{"compound": "InMoO4", "space_group": "Cmmm", "method": "r²SCAN", "remark": "the magnetic order is undecided", "largest local moment [Bohr magnetons]": 0.54, "saturation magnetisation μ_0M_s [T]": 0.16, "min(E_non-FM) − E_FM [meV per magnetic atom]": 1}
{"compound": "Nd₂GeBr₂", "space_group": "P-3m1", "method": "r2SCAN+rVV10", "ΔE_f [eV/atom]": -1.68}